Simulation summary

PBEsol run on HfPd2P2 [P-3m1], (11-20) surface, 5.8 Å film finished: density of states within about 0.2 eV of the Fermi energy = 0.512 states/eV per atom
SCAN+rVV10 run on MgSc4C2S [P-6m2] finished: theoretical electronic band gap = 0.00 eV
PBEsol run on (010) CsPbAs surface [R3m], 10.9 Å thick finished: EA = 2.57 eV
r2SCAN+SOC run on Ca3Y [P4/nmm] finished: density of states within about 0.4 eV of the Fermi energy = 1.170 states/eV per atom
r2SCAN+D3(BJ) run on Ga5Al3TeSe7 [P3m1], Br substitutional on Se (Br_Se) (site 3 of 7), 1 in every 21 substituted finished: unit-cell edge length a = 3.791 Å, lattice parameter c = 32.64 Å, average bond length at the dopant site (3 nearest neighbors) = 2.668 Å, per-atom volume change ΔV/V0 = 0.017 %
HSE06 run on (100) BaMg2As2 surface [I4/mmm], 8.6 Å thick finished: γ_surf = 0.86 J m⁻²
PET-OMat-S (machine-learned potential) run on HfTi4C2N3 [C2/m], neutral N-on-C antisite, 30-atom cell, from the pure elements finished: ΔEf = -1.63 eV
HISS run on Gd2S3-type Sc2O3 [Pnma], (100) surface, 8.4 Å film (remark: doubtful: it includes the strain energy of another functional's geometry) finished: γ_surf = 0.76 J m⁻²
WC run on Ir2ZnAl [P4/mmm] finished: theoretical electronic band gap = 0.00 eV
r²SCAN run on α′-Ag3In, Ru substitutional on Ag (Ru_Ag), 1 in every 24 substituted finished: density of states within about 0.4 eV of the Fermi energy = 0.353 states/eV per atom
r2SCAN+D3(BJ) run on (110) Ti2Pd2GaBi surface [I-42d], 8.6 Å thick finished: γ_surf = 1.85 J m⁻²
PBEsol run on AuAl [Pnma] finished: formation energy per atom = -0.43 eV atom⁻¹ [observed: AuAl (β): formation enthalpy = -77.4 kJ/mol, or -0.401 eV/atom]
r²SCAN run on Ta6FeGa2 [P-62m] finished: density of states within about 0.4 eV of the Fermi energy = 0.566 states/eV per atom
vdW-DF-cx run on (110) Hf2Ru surface [P4/mmm], 9.1 Å thick (remark: doubtful: it includes the strain energy of another functional's geometry) finished: γ_surf = 2.24 J m⁻²
r²SCAN run on (100) ordered CdS0.5Te0.5 surface [Pmn21], 10.9 Å thick finished: ionization potential = 5.83 eV
rVV10 run on TiS2I2 [C2/m], 2D sheet, thickness of 2 layers finished: ionization potential = 5.88 eV